Calculations on orthorhombic Ga<sub>5</sub>Rh<sub>6</sub>Si (space group Immm, No. 71) with DFT (r2SCAN) yield a N_4d(E<sub>F</sub>) of Rh in states/(eV·Rh atom) of 0.39, a N_4s(E<sub>F</sub>) of Ga in states/(eV·Ga atom) of 0.068, a N_4p(E<sub>F</sub>) of Ga in states/(eV·Ga atom) of 0.15 and a N_3p(E<sub>F</sub>) of Si in states/(eV·Si atom) of 0.15. With DFT (r2SCAN), we obtain for IrPd3Al4 (space group R3) a N_5d(E<sub>F</sub>) of Ir in states/(eV·Ir atom) of 0.52, a N_4d(E<sub>F</sub>) of Pd in states/(eV·Pd atom) of 0.20 and a N_3p(E<sub>F</sub>) of Al in states/(eV·Al atom) of 0.36. Calculations on monoclinic SnLa<sub>4</sub>PTe<sub>2</sub> (space group P2/m, No. 10) with r2SCAN+rVV10 yield a N_5d(E<sub>F</sub>) of La in states/(eV·La atom) of 0.48, a N_4f(E<sub>F</sub>) of La in states/(eV·La atom) of 0.067, a N_5s(E<sub>F</sub>) of Sn in states/(eV·Sn atom) of 0.002, a N_5p(E<sub>F</sub>) of Sn in states/(eV·Sn atom) of 0.15, a N_3p(E<sub>F</sub>) of P in states/(eV·P atom) of 0.045 and a N_5s(E<sub>F</sub>) of Te in states/(eV·Te atom) of 0.002. Calculations on Li3Pb (space group Fm-3m) with DFT (r2SCAN) yield a N_6s(E<sub>F</sub>) of Pb in states/(eV·Pb atom) of 0.018 and a N_6p(E<sub>F</sub>) of Pb in states/(eV·Pb atom) of 1.07. With DFT (r2SCAN), we obtain for PdPt2Ga2 (space group C2/m) a N_4d(E<sub>F</sub>) of Pd in states/(eV·Pd atom) of 0.13, a N_5d(E<sub>F</sub>) of Pt in states/(eV·Pt atom) of 0.18, a N_4s(E<sub>F</sub>) of Ga in states/(eV·Ga atom) of 0.067 and a N_4p(E<sub>F</sub>) of Ga in states/(eV·Ga atom) of 0.22. With DFT (r2SCAN), we obtain for tetragonal Au<sub>3</sub>AgBa<sub>2</sub>Ge<sub>4</sub> (space group P-4m2, No. 115) a N_5d(E<sub>F</sub>) of Ba in states/(eV·Ba atom) of 0.40, a N_4d(E<sub>F</sub>) of Ag in states/(eV·Ag atom) of 0.099, a N_5d(E<sub>F</sub>) of Au in states/(eV·Au atom) of 0.12, a N_4s(E<sub>F</sub>) of Ge in states/(eV·Ge atom) of 0.051 and a N_4p(E<sub>F</sub>) of Ge in states/(eV·Ge atom) of 0.55. Calculations on monoclinic IrPd<sub>3</sub>Te<sub>8</sub> (space group C2/m, No. 12) with r2SCAN+rVV10 yield a N_4d(E<sub>F</sub>) of Pd in states/(eV·Pd atom) of 0.22, a N_5d(E<sub>F</sub>) of Ir in states/(eV·Ir atom) of 0.21, a N_5s(E<sub>F</sub>) of Te in states/(eV·Te atom) of 0.022 and a N_5p(E<sub>F</sub>) of Te in states/(eV·Te atom) of 0.31. With DFT (r2SCAN), we obtain for monoclinic Pd<sub>3</sub>SrSb<sub>2</sub> (space group C2/m, No. 12) a N_4d(E<sub>F</sub>) of Sr in states/(eV·Sr atom) of 0.30, a N_4d(E<sub>F</sub>) of Pd in states/(eV·Pd atom) of 0.34, a N_5s(E<sub>F</sub>) of Sb in states/(eV·Sb atom) of 0.037 and a N_5p(E<sub>F</sub>) of Sb in states/(eV·Sb atom) of 0.56. Calculations on monoclinic SnHfNa<sub>2</sub>Te<sub>4</sub> (space group P2/m, No. 10) with r2SCAN+rVV10 yield a N_5d(E<sub>F</sub>) of Hf in states/(eV·Hf atom) of 0.16, a N_5s(E<sub>F</sub>) of Sn in states/(eV·Sn atom) of 0.034, a N_5p(E<sub>F</sub>) of Sn in states/(eV·Sn atom) of 0.002, a N_5s(E<sub>F</sub>) of Te in states/(eV·Te atom) of 0.001 and a N_5p(E<sub>F</sub>) of Te in states/(eV·Te atom) of 0.022. Calculations on tetragonal Zn<sub>4</sub>Pt<sub>5</sub>Ta (space group P4/mmm, No. 123) with DFT (r2SCAN) yield a N_5d(E<sub>F</sub>) of Ta in states/(eV·Ta atom) of 0.82, a N_5d(E<sub>F</sub>) of Pt in states/(eV·Pt atom) of 0.19 and a N_3d(E<sub>F</sub>) of Zn in states/(eV·Zn atom) of 0.009. Calculations on orthorhombic CoAc<sub>4</sub>Br<sub>5</sub> (space group Immm, No. 71) with r2SCAN+rVV10 yield a N_3d(E<sub>F</sub>) of Co in states/(eV·Co atom) of 0.24, a N_6d(E<sub>F</sub>) of Ac in states/(eV·Ac atom) of 0.44, a N_5f(E<sub>F</sub>) of Ac in states/(eV·Ac atom) of 0.037 and a N_4p(E<sub>F</sub>) of Br in states/(eV·Br atom) of 0.035. Calculations on rhombohedral Ni<sub>2</sub>FeLa (space group R-3m, No. 166) with DFT (r2SCAN) yield a N_5d(E<sub>F</sub>) of La in states/(eV·La atom) of 0.61, a N_4f(E<sub>F</sub>) of La in states/(eV·La atom) of 0.044, a N_3d(E<sub>F</sub>) of Fe in states/(eV·Fe atom) of 0.78 and a N_3d(E<sub>F</sub>) of Ni in states/(eV·Ni atom) of 0.45. With DFT (r2SCAN), we obtain for rhombohedral Rh<sub>3</sub>Pr<sub>2</sub>Si (space group R-3m, No. 166) a N_5d(E<sub>F</sub>) of Pr in states/(eV·Pr atom) of 0.45, a N_4d(E<sub>F</sub>) of Rh in states/(eV·Rh atom) of 0.38 and a N_3p(E<sub>F</sub>) of Si in states/(eV·Si atom) of 0.39. Calculations on Na3ScF7 (space group Cm) with DFT (r2SCAN) yield a N_3d(E<sub>F</sub>) of Sc in states/(eV·Sc atom) of 0.004 and a N_2p(E<sub>F</sub>) of F in states/(eV·F atom) of 0.15. Calculations on Nb4C2PS (space group P-6m2) with DFT (r2SCAN) yield a N_4d(E<sub>F</sub>) of Nb in states/(eV·Nb atom) of 0.60, a N_2p(E<sub>F</sub>) of C in states/(eV·C atom) of 0.076, a N_3p(E<sub>F</sub>) of P in states/(eV·P atom) of 0.13 and a N_3p(E<sub>F</sub>) of S in states/(eV·S atom) of 0.15. Calculations on monoclinic Ta<sub>3</sub>Se<sub>4</sub> (space group C2/m, No. 12) with DFT (r2SCAN) yield a N_5d(E<sub>F</sub>) of Ta in states/(eV·Ta atom) of 0.79 and a N_4p(E<sub>F</sub>) of Se in states/(eV·Se atom) of 0.11.